Relaxed structures from a DFT study of these cases:
- MoF6 adsorbed on a full inhibitor layer of butanal (bound by butanal → C4H7O* + ½ H2; 4.0 per nm²) on bare W(110)
- the reaction MoF6 → MoF5* + F* at a full inhibitor layer of butanal (bound by butanal → C4H7O* + ½ H2; 4.0 per nm²) on bare W(110)
- the reaction [C4H7O]* + MoF6 → F* + [C4H7O]MoF5* at a full inhibitor layer of butanal (bound by butanal → C4H7O* + ½ H2; 4.0 per nm²) on bare W(110)
- MoF6 adsorbed on a full inhibitor layer of butanal (bound by butanal → C4H7O* + ½ H2; 4.0 per nm²), less one molecule per cell, on bare W(110)
- the reaction MoF6 → MoF5* + F* at a full inhibitor layer of butanal (bound by butanal → C4H7O* + ½ H2; 4.0 per nm²), less one molecule per cell, on bare W(110)

They can include metastable forms and reference structures, such as a clean host or a free molecule. Learned potentials proposed many of the starting structures, and made any amorphous part.

A slab (C20F6H35MoO5W84, net moment 1.2 μB), relaxed in r2SCAN+rVV10 with the first 42 atoms held:
151
Lattice="12.9382 0 0 -5.9863 11.47 0 0 0 25" pbc="T T F"
W 3.862 0.273 6
W 11.586 0.819 6
W 6.373 1.365 6
W 1.159 1.912 6
W 8.883 2.458 6
W 3.669 3.004 6
W -1.545 3.55 6
W 6.179 4.096 6
W 0.965 4.643 6
W 8.69 5.189 6
W 3.476 5.735 6
W -1.738 6.281 6
W 5.986 6.827 6
W 0.772 7.374 6
W 8.497 7.92 6
W 3.283 8.466 6
W -1.931 9.012 6
W 5.793 9.558 6
W 0.579 10.104 6
W -4.635 10.651 6
W 3.09 11.197 6
W 0 0 8.235
W 7.724 0.546 8.235
W 2.51 1.092 8.235
W 10.235 1.639 8.235
W 5.021 2.185 8.235
W -0.193 2.731 8.235
W 7.531 3.277 8.235
W 2.317 3.823 8.235
W 10.042 4.37 8.235
W 4.828 4.916 8.235
W -0.386 5.462 8.235
W 7.338 6.008 8.235
W 2.124 6.554 8.235
W -3.09 7.101 8.235
W 4.635 7.647 8.235
W -0.579 8.193 8.235
W 7.145 8.739 8.235
W 1.931 9.285 8.235
W -3.283 9.832 8.235
W 4.441 10.378 8.235
W -0.772 10.924 8.235
W 6.371 1.357 10.41
W -1.543 3.549 10.441
W 8.702 5.196 10.422
W 0.769 7.369 10.44
W 3.078 11.205 10.445
W 3.86 0.257 10.502
W 11.605 0.819 10.476
W 1.173 1.9 10.466
W 8.872 2.463 10.471
W 3.666 3.019 10.493
W 6.183 4.085 10.486
W 0.959 4.642 10.47
W 3.487 5.723 10.487
W -1.752 6.271 10.46
W 5.966 6.819 10.497
W 8.507 7.924 10.505
W 3.275 8.467 10.461
W -1.958 9.005 10.494
W 5.798 9.545 10.471
W 0.571 10.118 10.47
W -4.64 10.645 10.511
W 10.246 1.627 12.544
W 12.92 0.01 12.649
W 7.531 3.256 12.57
W 2.278 3.842 12.635
W -0.395 5.431 12.576
W 7.299 5.967 12.598
W 4.575 7.647 12.648
W 1.942 9.283 12.558
W -0.735 10.972 12.604
W 2.497 1.121 12.674
W 5.007 2.158 12.662
W 10.037 4.326 12.745
W -3.049 7.064 12.694
W -0.593 8.087 12.664
W 7.07 8.752 12.696
W 4.402 10.406 12.699
W 7.695 0.514 12.788
W -0.183 2.716 12.773
W 4.809 4.902 12.83
W 2.093 6.611 12.756
W -3.37 9.841 12.818
O 5.893 8.107 14.32
F -1.746 10.28 14.302
C 9.58 0.415 14.433
O 3.449 4.295 14.36
C -1.175 4.207 14.455
C 1.207 8.126 14.462
H 10.074 1.428 14.614
C 4.367 3.297 14.639
C 6.394 5.743 14.642
C 6.847 7.13 14.588
O -0.165 8.338 14.61
O 8.223 0.491 14.694
C 3.991 1.888 14.657
O 10.392 4.275 14.664
H -0.687 5.196 14.71
F -3.248 6.835 14.708
H 1.755 9.084 14.702
H 2.87 1.767 14.751
F -3.812 9.356 14.808
H 5.301 5.757 14.87
C 4.401 10.753 14.891
H 12.322 0.269 14.963
C -0.446 3.036 14.955
C 1.84 6.913 14.971
H 7.115 3.795 15.272
H 7.607 7.462 15.293
H -1.155 2.33 15.386
H 5.056 3.601 15.423
H 1.09 6.228 15.37
H 3.807 10.016 15.435
H 1.412 3.992 15.49
H 8.251 5.104 15.502
C 7.193 4.849 15.589
H 3.722 7.791 15.553
Mo -2.044 8.315 15.552
H 6.301 10.099 15.62
C 5.729 11.026 15.573
H 4.824 0.127 15.676
C 4.712 1.191 15.821
H 5.731 1.593 15.862
C 0.701 3.28 15.919
H 1.251 2.341 16.045
C 2.979 7.095 15.958
H 3.488 6.134 16.081
F -1.258 6.822 16.373
F -1.166 9.532 16.691
F -3.363 8.101 16.864
C 11.571 0.138 16.979
H 10.973 1.052 16.978
C 6.757 4.995 17.046
H 3.007 0.955 17.137
C 3.99 1.434 17.143
H -0.305 4.739 17.182
H 5.699 4.751 17.181
H 1.975 8.561 17.215
H 3.843 2.501 17.339
C 0.221 3.787 17.278
C 2.473 7.592 17.311
H 12.545 0.364 17.417
H 6.91 6.021 17.385
H 5.081 10.887 17.627
H -0.464 3.074 17.743
H 7.341 4.338 17.692
H 1.745 6.897 17.734
H 4.556 1.005 17.97
H 1.065 3.931 17.958
H 3.295 7.702 18.023

A slab (C20F6H35MoO5W84), relaxed in r2SCAN+rVV10 with the first 42 atoms held:
151
Lattice="12.9382 0 0 -5.9863 11.47 0 0 0 25" pbc="T T F"
W 3.862 0.273 6
W 11.586 0.819 6
W 6.373 1.365 6
W 1.159 1.912 6
W 8.883 2.458 6
W 3.669 3.004 6
W -1.545 3.55 6
W 6.179 4.096 6
W 0.965 4.643 6
W 8.69 5.189 6
W 3.476 5.735 6
W -1.738 6.281 6
W 5.986 6.827 6
W 0.772 7.374 6
W 8.497 7.92 6
W 3.283 8.466 6
W -1.931 9.012 6
W 5.793 9.558 6
W 0.579 10.104 6
W -4.635 10.651 6
W 3.09 11.197 6
W 0 0 8.235
W 7.724 0.546 8.235
W 2.51 1.092 8.235
W 10.235 1.639 8.235
W 5.021 2.185 8.235
W -0.193 2.731 8.235
W 7.531 3.277 8.235
W 2.317 3.823 8.235
W 10.042 4.37 8.235
W 4.828 4.916 8.235
W -0.386 5.462 8.235
W 7.338 6.008 8.235
W 2.124 6.554 8.235
W -3.09 7.101 8.235
W 4.635 7.647 8.235
W -0.579 8.193 8.235
W 7.145 8.739 8.235
W 1.931 9.285 8.235
W -3.283 9.832 8.235
W 4.441 10.378 8.235
W -0.772 10.924 8.235
W 6.358 1.336 10.433
W -1.544 3.552 10.436
W 8.704 5.197 10.423
W 0.763 7.375 10.444
W 3.081 11.201 10.439
W 3.847 0.262 10.49
W 11.61 0.818 10.473
W 1.171 1.906 10.461
W 8.873 2.462 10.463
W 3.663 3.015 10.497
W 6.184 4.079 10.478
W 0.957 4.644 10.472
W 3.484 5.723 10.489
W -1.75 6.285 10.472
W 5.967 6.814 10.492
W 8.504 7.924 10.49
W 3.278 8.466 10.459
W -1.95 9.026 10.496
W 5.804 9.543 10.467
W 0.566 10.113 10.476
W -4.642 10.646 10.502
W 10.257 1.625 12.536
W 1.953 9.276 12.547
W 0.004 0.001 12.648
W 7.527 3.251 12.564
W 2.275 3.851 12.628
W -0.401 5.425 12.576
W 7.291 5.967 12.586
W 4.589 7.652 12.648
W 2.505 1.117 12.678
W 4.999 2.159 12.653
W 10.035 4.318 12.726
W -3.073 7.101 12.709
W -0.617 8.122 12.72
W 7.088 8.746 12.703
W 4.418 10.397 12.693
W 7.753 0.539 12.756
W -0.179 2.713 12.769
W 4.811 4.905 12.82
W 2.091 6.615 12.752
W -3.315 9.818 12.793
W -0.684 10.946 12.764
O 5.895 8.096 14.321
C 9.576 0.408 14.431
C -1.191 4.184 14.449
O 3.467 4.315 14.35
C 1.207 8.095 14.495
H 10.07 1.415 14.621
H 2.702 1.926 14.637
C 3.84 1.896 14.641
C 4.346 3.267 14.607
O 10.378 4.224 14.647
C 6.379 5.726 14.63
C 6.838 7.111 14.59
F -0.393 10.753 14.613
O 8.217 0.479 14.675
H -0.716 5.18 14.71
F -3.299 6.658 14.675
O -0.159 8.21 14.664
H 1.708 9.081 14.716
F -3.105 10.093 14.795
C -0.454 3.02 14.946
H 5.285 5.746 14.854
C 4.395 10.74 14.883
H 12.317 0.25 14.98
C 1.894 6.903 14.972
H 7.07 3.763 15.251
H 7.6 7.433 15.298
Mo -2.159 8.253 15.335
H -1.16 2.308 15.374
H 5.04 3.519 15.404
H 1.175 6.181 15.365
H 3.793 10.003 15.418
H 1.412 3.962 15.486
H 8.225 5.055 15.491
H 3.767 7.815 15.532
C 7.164 4.815 15.572
H 6.283 10.084 15.639
C 5.714 11.013 15.584
H 4.076 0.119 15.866
C 4.319 1.171 15.901
H 5.411 1.23 15.928
C 0.681 3.271 15.917
C 3.042 7.106 15.944
H 1.209 2.325 16.063
H 3.568 6.154 16.06
F -1.495 6.79 16.311
F -3.72 8.309 16.376
F -1.414 9.441 16.568
C 11.536 0.127 16.986
H 10.945 1.046 16.975
C 6.725 4.961 17.028
H -0.31 4.768 17.149
C 3.731 1.767 17.181
H 3.833 2.855 17.231
H 5.664 4.731 17.158
H 2.042 8.559 17.218
H 2.671 1.528 17.279
C 0.197 3.807 17.263
C 2.547 7.594 17.305
H 12.505 0.346 17.44
H 6.89 5.985 17.371
H 5.03 10.881 17.626
H -0.509 3.115 17.728
H 7.298 4.294 17.674
H 1.829 6.89 17.733
H 4.239 1.34 18.047
H 1.036 3.943 17.951
H 3.376 7.706 18.007

A slab (C20F6H35MoO5W84), relaxed in r2SCAN+rVV10 with the first 42 atoms held:
151
Lattice="12.9382 0 0 -5.9863 11.47 0 0 0 25" pbc="T T F"
W 3.862 0.273 6
W 11.586 0.819 6
W 6.373 1.365 6
W 1.159 1.912 6
W 8.883 2.458 6
W 3.669 3.004 6
W -1.545 3.55 6
W 6.179 4.096 6
W 0.965 4.643 6
W 8.69 5.189 6
W 3.476 5.735 6
W -1.738 6.281 6
W 5.986 6.827 6
W 0.772 7.374 6
W 8.497 7.92 6
W 3.283 8.466 6
W -1.931 9.012 6
W 5.793 9.558 6
W 0.579 10.104 6
W -4.635 10.651 6
W 3.09 11.197 6
W 0 0 8.235
W 7.724 0.546 8.235
W 2.51 1.092 8.235
W 10.235 1.639 8.235
W 5.021 2.185 8.235
W -0.193 2.731 8.235
W 7.531 3.277 8.235
W 2.317 3.823 8.235
W 10.042 4.37 8.235
W 4.828 4.916 8.235
W -0.386 5.462 8.235
W 7.338 6.008 8.235
W 2.124 6.554 8.235
W -3.09 7.101 8.235
W 4.635 7.647 8.235
W -0.579 8.193 8.235
W 7.145 8.739 8.235
W 1.931 9.285 8.235
W -3.283 9.832 8.235
W 4.441 10.378 8.235
W -0.772 10.924 8.235
W 6.359 1.336 10.433
W -1.543 3.552 10.44
W 8.704 5.196 10.424
W 0.764 7.376 10.444
W 3.08 11.201 10.44
W 3.852 0.268 10.486
W 11.607 0.821 10.474
W 1.169 1.904 10.466
W 8.873 2.463 10.465
W 3.664 3.013 10.499
W 6.185 4.078 10.482
W 0.96 4.645 10.471
W 3.487 5.723 10.488
W -1.749 6.279 10.467
W 5.969 6.815 10.491
W 8.505 7.917 10.49
W 3.277 8.466 10.462
W -1.95 9.025 10.496
W 5.804 9.543 10.468
W 0.57 10.114 10.471
W -4.643 10.652 10.497
W 10.251 1.635 12.542
W 7.532 3.256 12.568
W 2.278 3.851 12.626
W -0.388 5.426 12.574
W 7.299 5.967 12.597
W 4.594 7.649 12.648
W 1.949 9.271 12.554
W 12.93 0.004 12.654
W 2.502 1.101 12.699
W 4.999 2.151 12.657
W 10.036 4.334 12.743
W -3.074 7.079 12.682
W -0.61 8.114 12.694
W 7.087 8.748 12.7
W -3.317 9.846 12.731
W 4.411 10.399 12.69
W 7.74 0.525 12.758
W -0.187 2.712 12.773
W 4.816 4.911 12.814
W 2.104 6.614 12.76
W -0.703 10.942 12.751
O 3.494 4.299 14.349
O 5.902 8.11 14.324
C 9.553 0.404 14.429
C -1.181 4.22 14.45
C 1.27 8.074 14.498
H 10.046 1.417 14.609
C 3.798 1.882 14.637
H 2.66 1.963 14.604
C 4.347 3.232 14.618
C 6.389 5.739 14.64
C 6.847 7.127 14.594
O -0.111 8.16 14.649
F -0.586 10.64 14.614
O 8.197 0.474 14.683
O 10.393 4.335 14.666
H -0.652 5.19 14.7
F -3.267 6.934 14.729
H 1.741 9.06 14.76
F -3.116 9.695 14.813
C -0.492 3.025 14.949
H 5.299 5.75 14.87
C 4.383 10.744 14.881
H 12.293 0.275 14.977
C 1.947 6.877 14.981
H 7.106 3.785 15.258
H 7.603 7.45 15.307
H 11.711 2.344 15.376
H 5.046 3.469 15.416
H 1.225 6.156 15.37
H 3.788 10.001 15.417
H 1.405 3.898 15.499
H 8.244 5.091 15.502
C 7.184 4.837 15.582
H 3.81 7.796 15.564
Mo -1.913 8.19 15.589
H 6.277 10.103 15.629
C 5.7 11.027 15.579
H 3.858 0.08 15.824
H 5.301 1.049 15.916
C 4.21 1.104 15.886
C 0.659 3.213 15.916
H 1.16 2.247 16.018
C 3.087 7.076 15.961
H 3.619 6.127 16.071
F -1.277 6.615 16.371
F -3.334 8.204 16.813
F -1.034 9.314 16.774
C 11.521 0.132 16.986
H 10.918 1.043 16.981
C 6.739 4.972 17.037
C 3.69 1.727 17.183
H -0.268 4.685 17.221
H 5.68 4.728 17.161
H 2.056 8.499 17.247
H 2.61 1.614 17.281
H 3.921 2.793 17.261
C 0.212 3.708 17.29
C 2.579 7.542 17.325
H 12.489 0.361 17.437
H 6.889 5.996 17.387
H 5.027 10.875 17.625
H -0.504 3.017 17.74
H 7.317 4.309 17.683
H 1.874 6.82 17.744
H 4.148 1.221 18.034
H 1.067 3.793 17.967
H 3.404 7.663 18.032

A slab (C20F6H35MoO5W84, net moment 1.9 μB), relaxed in r2SCAN+rVV10 with the first 42 atoms held:
151
Lattice="12.9382 0 0 -5.9863 11.47 0 0 0 25" pbc="T T F"
W 3.862 0.273 6
W 11.586 0.819 6
W 6.373 1.365 6
W 1.159 1.912 6
W 8.883 2.458 6
W 3.669 3.004 6
W -1.545 3.55 6
W 6.179 4.096 6
W 0.965 4.643 6
W 8.69 5.189 6
W 3.476 5.735 6
W -1.738 6.281 6
W 5.986 6.827 6
W 0.772 7.374 6
W 8.497 7.92 6
W 3.283 8.466 6
W -1.931 9.012 6
W 5.793 9.558 6
W 0.579 10.104 6
W -4.635 10.651 6
W 3.09 11.197 6
W 0 0 8.235
W 7.724 0.546 8.235
W 2.51 1.092 8.235
W 10.235 1.639 8.235
W 5.021 2.185 8.235
W -0.193 2.731 8.235
W 7.531 3.277 8.235
W 2.317 3.823 8.235
W 10.042 4.37 8.235
W 4.828 4.916 8.235
W -0.386 5.462 8.235
W 7.338 6.008 8.235
W 2.124 6.554 8.235
W -3.09 7.101 8.235
W 4.635 7.647 8.235
W -0.579 8.193 8.235
W 7.145 8.739 8.235
W 1.931 9.285 8.235
W -3.283 9.832 8.235
W 4.441 10.378 8.235
W -0.772 10.924 8.235
W 6.355 1.333 10.438
W -1.544 3.551 10.438
W 8.701 5.197 10.423
W 0.77 7.371 10.434
W 3.082 11.202 10.44
W 3.848 0.267 10.487
W 11.605 0.821 10.477
W 1.169 1.905 10.468
W 8.873 2.464 10.465
W 3.664 3.014 10.501
W 6.185 4.078 10.482
W 0.96 4.642 10.469
W 3.493 5.723 10.487
W -1.753 6.277 10.461
W 5.969 6.816 10.497
W 8.499 7.922 10.487
W 3.279 8.464 10.469
W -1.95 9.028 10.486
W 5.801 9.543 10.472
W 0.572 10.114 10.47
W -4.646 10.656 10.494
W 10.251 1.64 12.542
W 7.526 3.259 12.568
W 2.278 3.855 12.625
W -0.399 5.424 12.556
W 7.313 5.963 12.608
W -0.592 8.128 12.64
W 1.939 9.277 12.558
W 12.931 0.006 12.654
W 2.496 1.096 12.701
W 4.997 2.15 12.657
W 10.029 4.34 12.75
W -3.078 7.065 12.675
W 4.588 7.653 12.668
W 7.094 8.757 12.697
W -3.289 9.828 12.733
W 4.401 10.399 12.695
W 7.738 0.528 12.753
W -0.186 2.721 12.783
W 4.824 4.913 12.823
W 2.101 6.605 12.756
W -0.707 10.921 12.778
O 5.942 8.099 14.327
C 9.548 0.411 14.43
O 3.494 4.308 14.351
C -1.197 4.241 14.463
C 1.051 8.058 14.473
H 10.046 1.423 14.605
C 3.792 1.888 14.631
H 2.654 1.974 14.598
C 4.344 3.237 14.619
C 6.884 7.112 14.607
O -0.346 8.101 14.647
F -0.51 10.648 14.635
O 8.192 0.489 14.678
O 10.372 4.344 14.672
H -0.684 5.213 14.719
C 6.406 5.734 14.658
F -2.98 7.07 14.739
H 1.504 9.045 14.758
F -3.004 9.624 14.799
H 5.317 5.759 14.894
C 1.805 6.884 14.937
C 4.368 10.749 14.887
H 12.285 0.269 14.971
C -0.505 3.042 14.953
H 7.12 3.774 15.267
H 1.121 6.127 15.33
H 7.642 7.436 15.32
H 11.701 2.357 15.378
H 5.041 3.469 15.422
H 3.767 10.013 15.425
H 1.393 3.915 15.504
H 8.26 5.079 15.511
H 3.631 7.872 15.526
C 7.2 4.825 15.594
H 6.263 10.1 15.631
C 5.69 11.026 15.579
H 3.857 0.072 15.789
C 4.199 1.097 15.871
H 5.29 1.051 15.912
C 0.648 3.228 15.919
C 2.922 7.144 15.935
H 1.15 2.263 16.016
Mo -1.966 8.306 16.036
H 3.482 6.213 16.071
F -1.219 6.768 16.793
C 11.52 0.139 16.983
H 10.918 1.051 16.978
C 6.758 4.959 17.05
F -3.573 8.361 17.06
F -1.193 9.606 17.114
C 3.662 1.693 17.173
H -0.283 4.694 17.231
H 5.698 4.719 17.174
H 1.848 8.576 17.173
H 2.583 1.567 17.261
H 3.882 2.76 17.271
C 0.202 3.718 17.295
C 2.384 7.629 17.28
H 12.49 0.367 17.428
H 6.913 5.981 17.401
H 5.028 10.886 17.629
H -0.509 3.022 17.745
H 7.335 4.293 17.693
H 1.681 6.906 17.701
H 4.118 1.175 18.018
H 1.057 3.806 17.969
H 3.193 7.779 17.999
